{"formula": "the gas-phase dissociation CoCl2(SMe2) → CoCl2 + Me2S", "xc": "CCSD(T)//ωB97X-D3(BJ)", "remark": "not checked against measurements", "dissociation energy at 0 K [eV]": 1.00}
{"formula": "C3≡Si• dangling bond near the SiO2/4H-SiC polar-face interfaces, model 3", "case": "0.6 Å into the 4H-SiC from interface 1, the Si face, (0001), of 4H-SiC against SiO2, total charge 0, reaction: Si• + H2O → Si-OH + H", "xc": "HISS", "remark": "one path at one site in one model; the released atom ends up bonded, not free; the top is that of the reactants' approach, before the bond breaks; not checked against measurements", "forward activation energy [eV]": 0.25, "back-reaction barrier, Eb,rev [eV]": 2.85}
{"formula": "clean Cu(100) surface after addition of 7.9 Cl/nm²", "case": "recoil ejection of CuCl from the surface, CuCl kicked as a unit along the outward surface normal, shared ligands included, bound by 8 Cu-Cu, 1 Cu-Cl and 3 Cl-Cu bonds, Cu 1.66 Å below the topmost atom, 1.01 nm² supercell, T = 0 K", "xc": "r2SCAN", "remark": "this method missed its lab check on differences between elements' cohesive energies", "unrelaxed binding energy of CuCl (cost of removal as a neutral unit, all atoms fixed) [eV]": 4.55}
{"formula": "zinc-blende GeSi", "sg": "No. 216", "case": "defect pair of a Si vacancy defect and B replacing Ge (Vac_Si–B_Ge), chemically ordered alloy, defect charge +1, point group C_3v", "xc": "HSE06 at r2SCAN's lattice", "average distance between the defect B and its 3 neighbouring Si atoms in a supercell of 64 lattice sites sampled at a single k-point [Å]": 2.038}
{"formula": "Ge-Ge bond of the germanium cluster model GeH2(OH)-GeH3 undergoing oxidation by peroxyacetic acid plus HF in aqueous solution", "case": "+3 explicit H2O, [preassociated etchant] = 1 M, stepwise oxidation", "xc": "PBE0-D3(BJ)/SMD//B3LYP-D4", "remark": "this method missed its lab check; ωB97M-V's barriers for Ge and SiGe are far above those from measured etch rates", "effective activation Gibbs energy at 25 °C (maximum rise above the lowest preceding minimum, reactants included) [kJ/mol]": 95.6, "log10 of the reaction rate per bond in 1/s from the Eyring equation at 25 °C with the preassociated etchant complex at 1 M": -4.0}
{"formula": "Al-terminated Ni2Al3(10-11) under thermal ALD of Ni2Al3 with Ni(C3H5)(C5H5), AlCl3 and H2 pulses in that sequence", "case": "doses: 10 Pa for 2 s then 100 Pa for 10 s then 100 Pa for 10 s, with 5 s purges", "xc": "a mean-field microkinetic model on optB88-vdW//rev-vdW-DF2 (worse than guessing on published processes)", "remark": "this model missed its lab check; growth from the precursor alone may be false; the model has no sink for the precursor's carbon, so any that stays limits growth; no growth of Ni2Al3, with solid C favoured; that may be false, as this functional puts deposition too far uphill; not yet steady", "net Al gain per ALD cycle at a substrate temperature of 300 °C [atoms/nm²]": -0.019, "net Ni gain per ALD cycle at a substrate temperature of 300 °C [atoms/nm²]": -0.012}
{"formula": "amorphous Al2O3 with 7.2 OH per nm²", "case": "band of the Al-O stretch of OH bonded to Al (one mode per cell) at the reacting site before the step O-H* + SiMe3(NMe2) → O-SiMe3* + HNMe2, 1.1 nm² cell", "xc": "PBEsol", "remark": "not checked against measurements; one small patch, and a learned potential made the glass; rough, from few k-points", "IR band intensity per simulation cell (sum over both field directions parallel to the surface) [km/mol]": 49}
{"formula": "monoclinic HfO2", "sg": "No. 14", "case": "W in an interstitial position (W_i), net magnetization 1 μB (q = +1), 0 μB (q = 0)", "xc": "HISS", "remark": "the spin is unsure; such values missed their lab check", "Franck–Condon relaxation energy in charge state +1 after a vertical transition from charge state 0 [eV]": 0.94, "S (q = +1, from the q = 0 geometry)": 28, "ħΩ (charge +1, +1/0 configuration coordinate) [meV]": 27, "Franck–Condon relaxation energy in charge state 0 after a vertical transition from charge state +1 [eV]": 0.85, "S (q = 0, from the q = +1 geometry)": 25, "ħΩ (charge 0, +1/0 configuration coordinate) [meV]": 26}
{"formula": "free-standing (011) slab of polar orthorhombic (Pca21) Hf0.5Zr0.5O2 with 8 cation layers", "case": "polar axis along [001], Hf and Zr ordered in alternate layers, 1×2 supercell, OH⁻ and H⁺ adsorbed on the positive and negative faces respectively, 3 of each per 75 Å²", "xc": "r2SCAN+rVV10", "remark": "not checked against measurements; the bare film is only metastable; it may have no barrier to the lower form; sensitive to the arrangement of H; only metastable", "ionisation potential shift relative to the clean slab (measured from the bulk valence band maximum, averaged over the two faces) [eV]": 0.38}
{"formula": "bare monoclinic ZrO2(001)", "case": "etch step *Zr + *OH + HBr(g) → *Zr-Br + H2O(g) (HBr turning OH into H2O; once the site has reacted with 1 HBr), 1.07 nm² cell", "xc": "HSE06-D3(BJ)//r2SCAN+rVV10", "remark": "not checked against measurements; other bonds change too; the surface is metastable, as it has a lower form", "reaction energy ΔEr (free reactants → free products) [eV]": -0.28, "ΔE (separated reactants → adsorbed products) [eV]": -1.62, "desorption energy E_des of the volatile product [eV]": 1.34}
{"formula": "amorphous In-Ga-Zn oxide (In:Ga:Zn = 3:1:2)", "case": "O atom (neighbours Zn at 1.95 Å (which has 4 O), Ga at 1.96 Å (5 O), Zn at 1.97 Å (4 O), Zn at 2.07 Å (4 O)), defect-free, quenched sample 7, 1 eV broadening, energy scale calibrated to ZnO's measured peak", "xc": "LAK with a full core hole on r2SCAN geometries", "remark": "such values missed their lab check; a learned potential made the glass", "photon energy at which the O K-edge absorption cross section first reaches 0.25 Mb [eV]": 532.44, "center of mass of the O K-edge XAS spectrum between 528 and 548 eV [eV]": 538.68, "O K-edge XAS peak position (1st of 4 peaks) [eV]": 534.3, "O K-edge absorption peak energy (2nd of 4 peaks) [eV]": 537.9, "energy of the 3rd of 4 peaks in the O K-edge XAS spectrum [eV]": 542.8, "energy of the 4th of 4 peaks in the oxygen K-edge X-ray absorption spectrum [eV]": 546.8}
{"formula": "self-supporting (110) sphalerite-type GaN film (F-43m) containing 10 cation layers", "case": "orientation referred to a 4.5 Å × 4.5 Å × 4.5 Å cell, 2×2 periodic cell, after adsorption of 3 H2O per 57 Å² on each face", "xc": "r2SCAN+rVV10", "remark": "not checked against measurements", "mean surface M–(μ_2-NH) distance [Å]": 1.95, "average Bader charge per surface NH group with 2 cation neighbors [e]": -1.02, "mean surface M–(μ_3-NH) distance [Å]": 1.98, "average Bader charge per surface NH group with 3 cation neighbors [e]": -1.04, "mean metal–ligand bond length of surface NH2 species attached to 1 metal centre [Å]": 1.89, "mean net Bader charge of NH2 attached to 1 cation at the surface [e]": -0.53}